DFT results

compound	case	functional	remark	result
amorphous Si52N56H16 (a model of Si-rich SiN:H at 13 at.% H concentration)	reaction Si-Si + HF → Si-F + H-Si of one molecule with one Si-Si bond, at one 2.41 Å bond picked as typical, with the attacked Si bonded to 1 H, 2 N and 1 Si, and the leaving Si to 3 N and 1 Si at angles of 107°, 110° and 111° to the bond, at the transition state	r2SCAN+rVV10	the glass is a bond-switching model; other bonds change too	Bader charge of the attacked Si 2.71 e; Bader charge of the leaving Si 2.68 e; Bader charge of the molecule's F -0.74 e; Bader charge of the transferred H -0.26 e
hydrogenated amorphous silicon carbonitride (SiCN:H) with 39% H (modelled as Si36N22C28H54)	reaction Si-CH3 + HCl → Si-Cl + CH4 of one molecule with one Si-CH3 bond, at one 1.87 Å bond picked for a low transition state and for a low product, with the attacked Si bonded to 2 N and 2 C, and the leaving C to 3 H and 1 Si at angles of 110°, 111° and 113° to the bond, at the transition state	r2SCAN+rVV10	the glass is a bond-switching model; the highest of 2 saddles	Bader charge of the attacked Si 2.91 e; Bader charge of the leaving C -0.66 e; Bader charge of the molecule's Cl -0.68 e; Bader charge of the transferred H 0.32 e